According to r2SCAN meta-GGA, the Li2TlAsS4 (100) surface (space group No. 121) (t_film = 16.5 Å) has an electron affinity (EA) of 4.4 eV.